DFT results

- the gas-phase dissociative electron attachment e⁻ + Zr(NMe2)3(O2CH) → Zr(NMe2)3⁻ + O2CH: ωB97M-V//ωB97X-D3(BJ) (remark: not checked against measurements) thermochemical threshold energy at 0 K 5.70 eV